Li4SSe (R-3m) by PET-OMat-S (machine-learned potential) → lowest optical phonon at the zone centre (negative if imaginary) 107.2 cm⁻¹
ordered GaTe0.5Se0.5 (P3m1) by PBE+D3(BJ) → lowest optical phonon at the zone centre (negative if imaginary) 20.93 cm⁻¹
IrPtO4 (Cmmm) by MACE-MPA-0 (machine-learned potential) → lowest optical phonon at the zone centre (negative if imaginary) 64.74 cm⁻¹
Ni4Fe (Immm) by PET-OMat-S (machine-learned potential) → lowest optical phonon at the zone centre (negative if imaginary) 118.5 cm⁻¹
Sc2SeTe2 (P-6m2) by PET-OMat-S (machine-learned potential) → lowest optical phonon at the zone centre (negative if imaginary) 51.94 cm⁻¹
CdPbTe2 (R-3m) by PET-OMAD-S (machine-learned potential) → lowest optical phonon at the zone centre (negative if imaginary) 56.29 cm⁻¹
CuAgLa2Si2 (P-6m2) by MACE-MPA-0 (machine-learned potential) → lowest optical phonon at the zone centre (negative if imaginary) 66.05 cm⁻¹
Cd2AuAgSb2 (R3m) by MACE-MPA-0 (machine-learned potential) → lowest optical phonon at the zone centre (negative if imaginary) 20.61 cm⁻¹